Calculated properties

r2SCAN + T-matrix and Boltzmann transport predicts that a substitutional Sb impurity at the Be site in wurtzite BeO (q = +1, without phonon-carrier scattering, orientational average) (remark: this method missed its lab check on dopants that give free carriers; the defect's scattering is probably a little low) has a threshold defect concentration (lowering the lattice thermal conductivity at 300 K by 10%) of 3.5e+18 cm⁻³ and a threshold defect concentration (lowering the lattice thermal conductivity at 300 K by 50%) of 3.9e+19 cm⁻³.
PBEsol (partly with r2SCAN force constants) + T-matrix and Boltzmann transport gives H on O's site in ZnInGaO4 [R3m] (ordered model, (1 Ga + 3 Zn)-coordinated O site, charge +1, no free-carrier scattering, averaged over directions) (remark: the same calculation in r2SCAN missed its lab check on dopants that give free carriers; the defect's scattering is probably a little low; the real, disordered material conducts heat much less well) a threshold defect concentration (lowering the lattice thermal conductivity at 300 K by 10%) of 4.6e+19 cm⁻³.
r2SCAN + T-matrix and Boltzmann transport gives substitutional Pb in diamond cubic Si [Fd-3m] (electrically neutral) (remark: this method missed its lab check) a threshold defect concentration (lowering the lattice thermal conductivity at 300 K by 10%) of 1.4e+18 cm⁻³ and a threshold defect concentration (lowering the lattice thermal conductivity at 300 K by 50%) of 4.4e+19 cm⁻³.
PBEsol (partly with r2SCAN force constants) + T-matrix and Boltzmann transport predicts that a substitutional P impurity at the Ga site in zinc blende GaSb [F-43m] (electrically neutral) (remark: the same calculation in r2SCAN missed its lab check; rough, as its electronic state depends on the k-points; the host's gap nearly or wholly closes in this functional; the force constants are rough) has a threshold defect concentration (lowering the lattice thermal conductivity at 300 K by 10%) of 1.3e+18 cm⁻³ and a threshold defect concentration (lowering the lattice thermal conductivity at 300 K by 50%) of 3.7e+19 cm⁻³.
r2SCAN + T-matrix and Boltzmann transport predicts that substitutional B in diamond (C) (zero net charge, N↑ − N↓ = 1) (remark: this method missed its lab check; leaves out scattering by the defect's spin or reorientation; the change in the bonds probably reaches beyond the atoms calculated; rough, as its electronic state depends on the k-points; the force constants are rough; sensitive to a small gap between the defect's levels) has a threshold defect concentration (lowering the lattice thermal conductivity at 300 K by 10%) of 8.7e+18 cm⁻³ and a threshold defect concentration (lowering the lattice thermal conductivity at 300 K by 50%) of 1.4e+20 cm⁻³.
HSE06 (partly with r2SCAN force constants) + T-matrix and Boltzmann transport gives a substitutional C impurity at the B site in zinc blende BP [F-43m] (q = +1, without phonon-carrier scattering) (remark: the same calculation in r2SCAN missed its lab check on dopants that give free carriers) a threshold defect concentration (lowering the lattice thermal conductivity at 300 K by 10%) of 1.7e+20 cm⁻³.
PBEsol (partly with r2SCAN force constants) + T-matrix and Boltzmann transport gives a substitutional Fe impurity at the Al site in alpha-Al2O3 [R-3c] (q = +2, S = 3/2, without phonon–carrier scattering, orientational average) (remark: the same calculation in r2SCAN missed its lab check on dopants that give free carriers; the defect's scattering is probably a little low; leaves out scattering by the defect's spin or reorientation) a threshold defect concentration (lowering the lattice thermal conductivity at 300 K by 10%) of 6.1e+19 cm⁻³.
r2SCAN + T-matrix and Boltzmann transport predicts that Cu on Ga's site in zinc-blende GaAs [F-43m] (charge -2, no free-carrier scattering) (remark: this method missed its lab check on dopants that give free carriers; the defect's scattering is probably a little low; the change in the bonds probably reaches beyond the atoms calculated) has a threshold defect concentration (lowering the lattice thermal conductivity at 300 K by 10%) of 4.6e+19 cm⁻³ and a threshold defect concentration (lowering the lattice thermal conductivity at 300 K by 50%) of 8.5e+20 cm⁻³.
HSE06 (partly with r2SCAN force constants) + T-matrix and Boltzmann transport predicts that a substitutional Sb impurity at the B site in cubic BAs [F-43m] (electrically neutral) (remark: the same calculation in r2SCAN missed its lab check; rough, as its electronic state depends on the k-points; rough, as an atom is too loosely held to be harmonic; the force constants are rough) has a threshold defect concentration (lowering the lattice thermal conductivity at 300 K by 10%) of 3.6e+17 cm⁻³ and a threshold defect concentration (lowering the lattice thermal conductivity at 300 K by 50%) of 3.7e+18 cm⁻³.
PBEsol (partly with r2SCAN force constants) + T-matrix and Boltzmann transport predicts that a substitutional Se impurity at the O site in bixbyite In2O3 [Ia-3] (electrically neutral) (remark: the same calculation in r2SCAN missed its lab check) has a threshold defect concentration (lowering the lattice thermal conductivity at 300 K by 10%) of 3.4e+19 cm⁻³ and a threshold defect concentration (lowering the lattice thermal conductivity at 300 K by 50%) of 8e+20 cm⁻³.
PBEsol (partly with r2SCAN force constants) + T-matrix and Boltzmann transport gives a substitutional Sb impurity at the Ga site in β-Ga2O3 (octahedral Ga site, +2 charge state, free-carrier scattering neglected, directionally averaged) (remark: the same calculation in r2SCAN missed its lab check on dopants that give free carriers; the defect's scattering is probably a little low) a threshold defect concentration (lowering the lattice thermal conductivity at 300 K by 10%) of 1.2e+20 cm⁻³.
PBEsol (partly with r2SCAN force constants) + T-matrix and Boltzmann transport predicts that Br on Ge's site in zinc-blende GeSi [F-43m] (ordered model, charge +1, no free-carrier scattering) (remark: the same calculation in r2SCAN missed its lab check on dopants that give free carriers; rough, as its electronic state depends on the k-points; the real, disordered material conducts heat much less well) has a threshold defect concentration (lowering the lattice thermal conductivity at 300 K by 10%) of 1.1e+18 cm⁻³ and a threshold defect concentration (lowering the lattice thermal conductivity at 300 K by 50%) of 2.6e+19 cm⁻³.